Simulation summary

hexagonal Na2CoPO4F [P63/m]; r²SCAN+U shifted to the HSE06 gap; photon energy hν at the 1 per micron onset of direct absorption: 5.50 eV; calculated blueshift of the absorption onset from the bandgap: 0.55 eV; photon energy hν at the 10 per micron onset of direct absorption: 6.02 eV; optical absorption coefficient for vertical transitions at a wavelength of 589 nm: 0.00 per μm; photovoltaic efficiency limit of a 0.5 μm film from direct optical transitions: 0.0 %
natroxalate (disodium oxalate); r²SCAN shifted to the HSE06 gap; photon energy hν at the 1 per micron onset of direct absorption: 5.36 eV; calculated blueshift of the absorption onset from the bandgap: 0.18 eV; photon energy hν at the 10 per micron onset of direct absorption: 6.48 eV; optical absorption coefficient for vertical transitions at a wavelength of 589 nm: 0.00 per μm; photovoltaic efficiency limit of a 0.5 μm film from direct optical transitions: 0.0 %
monoclinic ordered K0.4Li0.6I [C2/m]; r²SCAN+rVV10 shifted to the HSE06 gap; photon energy hν at the 1 per micron onset of direct absorption: 5.12 eV; calculated blueshift of the absorption onset from the bandgap: 0.12 eV; photon energy hν at the 10 per micron onset of direct absorption: 5.88 eV; optical absorption coefficient for vertical transitions at a wavelength of 589 nm: 0.00 per μm; photovoltaic efficiency limit of a 0.5 μm film from direct optical transitions: 0.0 %
monoclinic C18H14FNO4 [P21]; r²SCAN+rVV10 shifted to the HSE06 gap; photon energy hν at the 1 per micron onset of direct absorption: 4.17 eV; calculated blueshift of the absorption onset from the bandgap: 0.11 eV; photon energy hν at the 10 per micron onset of direct absorption: 4.81 eV; optical absorption coefficient for vertical transitions at a wavelength of 589 nm: 0.00 per μm; photovoltaic efficiency limit of a 0.5 μm film from direct optical transitions: 0.0 %
Sm2(SeO3)3 [P-1]; r²SCAN shifted to the HSE06 gap (remark: 4f levels left out); photon energy hν at the 1 per micron onset of direct absorption: 5.40 eV; calculated blueshift of the absorption onset from the bandgap: 0.10 eV; photon energy hν at the 10 per micron onset of direct absorption: 5.66 eV; optical absorption coefficient for vertical transitions at a wavelength of 589 nm: 0.00 per μm; photovoltaic efficiency limit of a 0.5 μm film from direct optical transitions: 0.0 %
Pb2CdSnCl8 [P2/m]; r²SCAN shifted to the HSE06 gap+SOC; photon energy hν at the 1 per micron onset of direct absorption: 3.41 eV; calculated blueshift of the absorption onset from the bandgap: 0.27 eV; photon energy hν at the 10 per micron onset of direct absorption: 3.63 eV; optical absorption coefficient for vertical transitions at a wavelength of 589 nm: 0.00 per μm; photovoltaic efficiency limit of a 0.5 μm film from direct optical transitions: 1.5 %
KBiMgI6 [P312]; r²SCAN+rVV10 shifted to the HSE06 gap; photon energy hν at the 1 per micron onset of direct absorption: 3.53 eV; calculated blueshift of the absorption onset from the bandgap: 0.03 eV; photon energy hν at the 10 per micron onset of direct absorption: 3.67 eV; optical absorption coefficient for vertical transitions at a wavelength of 589 nm: 0.00 per μm; photovoltaic efficiency limit of a 0.5 μm film from direct optical transitions: 1.1 %
monoclinic Cd5GeCl12 [C2/m]; r²SCAN+rVV10 shifted to the HSE06 gap; photon energy hν at the 1 per micron onset of direct absorption: 4.16 eV; calculated blueshift of the absorption onset from the bandgap: 0.19 eV; photon energy hν at the 10 per micron onset of direct absorption: 5.03 eV; optical absorption coefficient for vertical transitions at a wavelength of 589 nm: 0.00 per μm; photovoltaic efficiency limit of a 0.5 μm film from direct optical transitions: 0.0 %
monoclinic ordered Bi2TeO8ICl [Cc]; r²SCAN shifted to the HSE06 gap+SOC; photon energy hν at the 1 per micron onset of direct absorption: 3.91 eV; calculated blueshift of the absorption onset from the bandgap: 0.00 eV; photon energy hν at the 10 per micron onset of direct absorption: 4.09 eV; optical absorption coefficient for vertical transitions at a wavelength of 589 nm: 0.00 per μm; photovoltaic efficiency limit of a 0.5 μm film from direct optical transitions: 0.1 %
monoclinic K3MoO7P [C2/m]; r²SCAN shifted to the HSE06 gap; photon energy hν at the 1 per micron onset of direct absorption: 5.01 eV; calculated blueshift of the absorption onset from the bandgap: 0.11 eV; photon energy hν at the 10 per micron onset of direct absorption: 5.40 eV; optical absorption coefficient for vertical transitions at a wavelength of 589 nm: 0.00 per μm; photovoltaic efficiency limit of a 0.5 μm film from direct optical transitions: 0.0 %
monoclinic Be2Na2F7 [C2/m]; r²SCAN shifted to the HSE06 gap; photon energy hν at the 1 per micron onset of direct absorption: 3.07 eV; calculated blueshift of the absorption onset from the bandgap: 0.20 eV; photon energy hν at the 10 per micron onset of direct absorption: 3.48 eV; optical absorption coefficient for vertical transitions at a wavelength of 589 nm: 0.00 per μm; photovoltaic efficiency limit of a 0.5 μm film from direct optical transitions: 3.8 %
tetragonal Cs2U2O16Se3 [P-421m]; r²SCAN shifted to the HSE06 gap; photon energy hν at the 1 per micron onset of direct absorption: 4.58 eV; calculated blueshift of the absorption onset from the bandgap: 0.06 eV; photon energy hν at the 10 per micron onset of direct absorption: 4.79 eV; optical absorption coefficient for vertical transitions at a wavelength of 589 nm: 0.00 per μm; photovoltaic efficiency limit of a 0.5 μm film from direct optical transitions: 0.0 %
tetragonal KRb2SbS4 [I-42m]; r²SCAN+rVV10 shifted to the HSE06 gap; photon energy hν at the 1 per micron onset of direct absorption: 3.60 eV; calculated blueshift of the absorption onset from the bandgap: 0.23 eV; photon energy hν at the 10 per micron onset of direct absorption: 3.83 eV; optical absorption coefficient for vertical transitions at a wavelength of 589 nm: 0.00 per μm; photovoltaic efficiency limit of a 0.5 μm film from direct optical transitions: 0.9 %
trigonal ordered Rb0.5K1.5OsO3 [P-3]; r²SCAN shifted to the HSE06 gap; photon energy hν at the 1 per micron onset of direct absorption: 3.24 eV; calculated blueshift of the absorption onset from the bandgap: 0.02 eV; photon energy hν at the 10 per micron onset of direct absorption: 3.27 eV; optical absorption coefficient for vertical transitions at a wavelength of 589 nm: 0.00 per μm; photovoltaic efficiency limit of a 0.5 μm film from direct optical transitions: 0.7 %
monoclinic ScAgP2O7 [C2]; r²SCAN shifted to the HSE06 gap; photon energy hν at the 1 per micron onset of direct absorption: 5.36 eV; calculated blueshift of the absorption onset from the bandgap: 0.40 eV; photon energy hν at the 10 per micron onset of direct absorption: 6.47 eV; optical absorption coefficient for vertical transitions at a wavelength of 589 nm: 0.00 per μm; photovoltaic efficiency limit of a 0.5 μm film from direct optical transitions: 0.0 %
monoclinic NbCeTlO5 [C2/c]; r²SCAN shifted to the HSE06 gap; photon energy hν at the 1 per micron onset of direct absorption: 3.67 eV; calculated blueshift of the absorption onset from the bandgap: 0.22 eV; photon energy hν at the 10 per micron onset of direct absorption: 4.36 eV; optical absorption coefficient for vertical transitions at a wavelength of 589 nm: 0.00 per μm; photovoltaic efficiency limit of a 0.5 μm film from direct optical transitions: 0.7 %
tetragonal Np2Na2RbO7 [I4/mmm]; r²SCAN shifted to the HSE06 gap; photon energy hν at the 1 per micron onset of direct absorption: 3.18 eV; calculated blueshift of the absorption onset from the bandgap: 0.17 eV; photon energy hν at the 10 per micron onset of direct absorption: 3.54 eV; optical absorption coefficient for vertical transitions at a wavelength of 589 nm: 0.00 per μm; photovoltaic efficiency limit of a 0.5 μm film from direct optical transitions: 2.3 %
monoclinic LiMnCO7S [P21]; r²SCAN+U shifted to the HSE06 gap; photon energy hν at the 1 per micron onset of direct absorption: 3.45 eV; calculated blueshift of the absorption onset from the bandgap: 0.03 eV; photon energy hν at the 10 per micron onset of direct absorption: 4.02 eV; optical absorption coefficient for vertical transitions at a wavelength of 589 nm: 0.00 per μm; photovoltaic efficiency limit of a 0.5 μm film from direct optical transitions: 0.9 %
orthorhombic RuCuF7 [Imma]; r²SCAN shifted to the HSE06 gap; photon energy hν at the 1 per micron onset of direct absorption: 3.07 eV; calculated blueshift of the absorption onset from the bandgap: 0.01 eV; photon energy hν at the 10 per micron onset of direct absorption: 3.08 eV; optical absorption coefficient for vertical transitions at a wavelength of 589 nm: 0.00 per μm; photovoltaic efficiency limit of a 0.5 μm film from direct optical transitions: 3.5 %
C16H12N2O4PbS [P-1]; r²SCAN+rVV10 shifted to the HSE06 gap; photon energy hν at the 1 per micron onset of direct absorption: 3.11 eV; calculated blueshift of the absorption onset from the bandgap: 0.03 eV; photon energy hν at the 10 per micron onset of direct absorption: 4.02 eV; optical absorption coefficient for vertical transitions at a wavelength of 589 nm: 0.00 per μm; photovoltaic efficiency limit of a 0.5 μm film from direct optical transitions: 2.7 %
RbBa2ReN4 [Pmn21]; r²SCAN shifted to the HSE06 gap; photon energy hν at the 1 per micron onset of direct absorption: 3.38 eV; calculated blueshift of the absorption onset from the bandgap: 0.21 eV; photon energy hν at the 10 per micron onset of direct absorption: 3.98 eV; optical absorption coefficient for vertical transitions at a wavelength of 589 nm: 0.00 per μm; photovoltaic efficiency limit of a 0.5 μm film from direct optical transitions: 1.9 %
tetragonal ScEuLi2F8 [I-4]; r²SCAN shifted to the HSE06 gap; photon energy hν at the 1 per micron onset of direct absorption: 5.40 eV; calculated blueshift of the absorption onset from the bandgap: 0.00 eV; photon energy hν at the 10 per micron onset of direct absorption: 6.89 eV; optical absorption coefficient for vertical transitions at a wavelength of 589 nm: 0.00 per μm; photovoltaic efficiency limit of a 0.5 μm film from direct optical transitions: 0.0 %
orthorhombic N2H8VOF4 [Pna21]; r²SCAN+U+rVV10 shifted to the HSE06 gap; photon energy hν at the 1 per micron onset of direct absorption: 4.28 eV; calculated blueshift of the absorption onset from the bandgap: 0.18 eV; photon energy hν at the 10 per micron onset of direct absorption: 6.63 eV; optical absorption coefficient for vertical transitions at a wavelength of 589 nm: 0.00 per μm; photovoltaic efficiency limit of a 0.5 μm film from direct optical transitions: 0.0 %
rhombohedral TiRb2TeO6 [R3]; r²SCAN shifted to the HSE06 gap; photon energy hν at the 1 per micron onset of direct absorption: 4.23 eV; calculated blueshift of the absorption onset from the bandgap: 0.32 eV; photon energy hν at the 10 per micron onset of direct absorption: 5.03 eV; optical absorption coefficient for vertical transitions at a wavelength of 589 nm: 0.00 per μm; photovoltaic efficiency limit of a 0.5 μm film from direct optical transitions: 0.0 %